DFT results

HSE06 gives berlinite aluminium orthophosphate (window: 150 550) (remark: with a line 85% as strong at 193 cm⁻¹) a HSE06 frequency of the most intense Raman mode in the 150–550 cm⁻¹ range of 453 cm-1.